[DFT-r2SCAN] CuNbHf [P4/nmm, no. 129]: density of states at the Fermi level with spin-orbit coupling = 0.78 per eV per atom, cohesive energy including spin-orbit coupling = 5.52 eV/atom
[DFT-r2SCAN] KRe7O25P2 [Cm, no. 8]: density of states at the Fermi level with spin-orbit coupling = 0.25 per eV per atom
[DFT-r2SCAN] PtNi14Ge [Amm2, no. 38]: density of states at the Fermi level with spin-orbit coupling = 1.05 per eV per atom
[DFT-r2SCAN] Ni9Hf2Mg [P4/mmm, no. 123]: density of states at the Fermi level with spin-orbit coupling = 0.40 per eV per atom, cohesive energy including spin-orbit coupling = 4.91 eV/atom
[DFT-r2SCAN] ZnPtScY [F-43m, no. 216]: density of states at the Fermi level with spin-orbit coupling = 0.47 per eV per atom, cohesive energy including spin-orbit coupling = 4.51 eV/atom
[DFT-r2SCAN] Sn3AuY3 [C2/m, no. 12]: density of states at the Fermi level with spin-orbit coupling = 0.43 per eV per atom
[DFT-r2SCAN] Y2SnGe2 [Cmmm]: density of states at the Fermi level with spin-orbit coupling = 0.45 per eV per atom
[DFT-r2SCAN] MoV8Hf3 [R3m, no. 160]: density of states at the Fermi level with spin-orbit coupling = 1.47 per eV per atom
[DFT-r2SCAN] Pt6MgGe [P4/mmm, no. 123]: density of states at the Fermi level with spin-orbit coupling = 0.66 per eV per atom
[DFT-r2SCAN] Ir6FeTi5 [Immm, no. 71]: density of states at the Fermi level with spin-orbit coupling = 0.47 per eV per atom, cohesive energy including spin-orbit coupling = 6.37 eV/atom
[DFT-r2SCAN] ZnCuPtNi [F-43m, no. 216]: density of states at the Fermi level with spin-orbit coupling = 0.21 per eV per atom, cohesive energy including spin-orbit coupling = 4.02 eV/atom
[DFT-r2SCAN] La7Pt5Ag [Cmcm]: density of states at the Fermi level with spin-orbit coupling = 0.67 per eV per atom